* CaClMgP [R3m]: PBE+D3(BJ) calculated minimum direct band gap 1.953 eV